Calculated properties

According to r2SCAN-L, hexagonal Pd3Cd in P63/mmc has an E_form of -0.26 eV per atom.
At the r2SCAN+D3(BJ)-ATM level, monoclinic SnTaO3 in C2 shows an E_form of -2.37 eV per atom.
At the AM05 level, a 2D sheet of Pt3S2Te2Se2 (remark: doubtful: it includes the strain energy of another functional's geometry) shows an E_form of -0.26 eV per atom.
According to DFT (r2SCAN), orthorhombic Mg4Sc4CoNi in Cmmm (remark: doubtful) has an E_form of -0.22 eV per atom.
According to hybrid DFT (HSE06), trigonal Y2C in P-3m1 (remark: doubtful: it includes the strain energy of another functional's geometry) has an E_form of -0.39 eV per atom.
At the DFT-PBEsol level, Zr6Zn5In in Immm shows an E_form of -0.29 eV per atom.
According to vdW-DF-cx, monoclinic Al4S4TeSe in Cm (remark: doubtful: it includes the strain energy of another functional's geometry) has an E_form of -0.97 eV per atom.
At the rev-vdW-DF2 level, triclinic Sn2SiGeS4Se4 in P1 shows an E_form of -0.35 eV per atom.
According to hybrid DFT (HSE06), orthorhombic Ni3AgCu4 in Pmm2 (remark: doubtful) has an E_form of 0.04 eV per atom.
According to DFT (LDA), monoclinic Ge2TeSe4S2 in Cm (remark: doubtful: it includes the strain energy of another functional's geometry) has an E_form of -0.14 eV per atom.
At the SCAN level, GeScBiTe4 in I-4m2 (remark: doubtful: it includes the strain energy of another functional's geometry) shows an E_form of -0.44 eV per atom.
At the DFT-PBEsol level, hexagonal Sc2AsTe in P63/mmc shows an E_form of -1.41 eV per atom.
According to DFT (r2SCAN), Cs2Rb2Cd4SbAs3 in I4mm has an E_form of -0.53 eV per atom.
According to DFT (r2SCAN), Sr3IrN3 in P63/m has an E_form of -0.66 eV per atom.
According to PET-OMat-S (machine-learned potential), monoclinic In3Ga2As2PSb2 in C2 has an E_form of -0.18 eV per atom.
At the LAK level, monoclinic GaAl4P4As in Cm (remark: doubtful: it includes the strain energy of another functional's geometry) shows an E_form of -0.69 eV per atom.
At the MACE-MPA-0 (machine-learned potential) level, orthorhombic Ca2Zn2SO3 in Pmm2 shows an E_form of -1.86 eV per atom.
According to DFT-PBEsol, orthorhombic ScCuSnSe2Te in Cmcm has an E_form of -0.78 eV per atom.
At the r2SCAN+D4 level, monoclinic In2S5 in C2/m (remark: doubtful: it includes the strain energy of another functional's geometry) shows an E_form of -0.39 eV per atom.
According to rev-vdW-DF2, monoclinic ordered Hf0.5Zr0.5S2 in C2/c (remark: doubtful: it includes the strain energy of another functional's geometry) has an E_form of -1.74 eV per atom.
At the DFT-PBEsol level, trigonal MgRh3In2 in P-3m1 shows an E_form of -0.52 eV per atom.
According to DFT-PBEsol, Al3Ga3S6Te2Se in Cm has an E_form of -0.69 eV per atom.
At the DFT (LDA) level, tetragonal Sc2CoAl4Ge2 in I4/mmm (remark: doubtful: it includes the strain energy of another functional's geometry) shows an E_form of -0.67 eV per atom.
According to MACE-MPA-0 (machine-learned potential), SrMoW5S8 in P1 has an E_form of -0.72 eV per atom.